We ran r2SCAN-D4//ωB97X-D3(BJ) on Cl-atom loss on electron ionization of gaseous PtCl2(CO)2 (products: PtCl(CO)2⁺ + Cl + 2 e⁻) (remark: not checked against measurements) and found that its thermochemical reaction threshold ΔE(0 K) is 11.88 eV.

We ran ωB97M-V//ωB97X-D3(BJ) on the reaction (SiF3)2O(g) + e⁻ → SiF3OSiF2⁺(g, rearranged) + F⁻(g) + e⁻ (parent molecule: hexafluorodisiloxane) (remark: not checked against measurements) and found that its thermochemical reaction threshold ΔE(0 K) is 11.90 eV.